LiC2O2 (C2/m) by HISS -> V/N 11.1 Å3/atom
Ga3AlSb4 (Amm2), -1.2% uniaxial strain along [001] by HSE -> lowest ω_opt(Γ) (< 0 if imaginary) 46.24 1/cm
MoN2F4 (P-1), +0.8% uniaxial strain along [100] by r2SCAN+rVV10 (remark: without LO-TO splitting) -> highest phonon wavenumber at q = 0 (without LO–TO splitting) 2418 1/cm
Sr2Ir3Rh (R-3m) by GGA-PBEsol -> incompressibility 156 GPa
BaMnSO (P21/m), +2% biaxial strain in the (010) plane by PBEsol+DMFT -> calculated band-gap energy 2.92 eV
In2Al2PSb3 (P-4m2) by r²SCAN -> electron band mass 0.08 m0
Hf6MoW2Pd3 (Cmmm) by SevenNet-l3i5 (machine-learned potential) -> incompressibility 153 GPa
NaCdAsO4 (I-4) by GGA-PBEsol -> lowest ω_opt(Γ) (< 0 if imaginary) 96.43 1/cm, average high-frequency dielectric constant 2.958, direction-averaged n(0) 1.720, signed birefringence (nε − nω) 0.081
Nb4CN3 (Pmm2) by MACE-MPA-0 (machine-learned potential) -> G_Hill 138.5 GPa, Young's modulus (Voigt–Reuss–Hill average) 367.2 GPa, ν (Hill average) 0.326, polycrystalline longitudinal sound velocity 8.209 km/s, aggregate shear-wave velocity VS 4.170 km/s, θD from the mean sound velocity 623.8 K
KZnSO4F (C2/c) by HSE -> calculated band-gap energy 6.08 eV
BaS2 (I4/mcm) by r²SCAN -> lattice parameter along the a axis 6.363 Å, c 8.207 Å, theoretical density 4.027 g cm⁻³, ⟨dNN⟩ 2.494 Å, minimum distance from S to its nearest neighbors 2.105 Å, longest S–neighbour distance in the first coordination sphere 2.105 Å [experiment: BaS2 (YbS2 type, C2/c): density = 3.84 g/cm³ (single crystal, X-ray density, X-ray diffraction)]
4H-silver (P63/mmc), +2% biaxial strain in the (0001) plane, other dimensions held by DFT-LDA (remark: doubtful) -> strain-induced change in total energy 11.31 meV/atom